DFT results

tetragonal Ti₄Nb₄Pt₉ (I4mm, no. 107) by DFT-PBEsol → net moment 0.00 μB/atom
Cu2SiO3 (P41) by DFT-HSE06 → net moment 0.00 μB/atom
Sr9Cu6Hf7O20S6 (P2/m) by r2SCAN+U → net moment 0.00 μB/atom
BaCd26S27 (Fm-3m) by r2SCANh → net moment 0.00 μB/atom
high-temperature germanium(IV) sulfide by r2SCAN+rVV10 → net moment 0.00 μB/atom
orthorhombic Sr₃SnO₅ (Imma, no. 74) by DFT-r2SCAN → net moment 0.00 μB/atom
Rb2HgCd2Te4 (I222) by r2SCAN+rVV10 → net moment 0.00 μB/atom
cubic NbIn₄ (Im-3m, no. 229) by DFT-r2SCAN (remark: the magnetic order is undecided) → net moment 0.00 μB/atom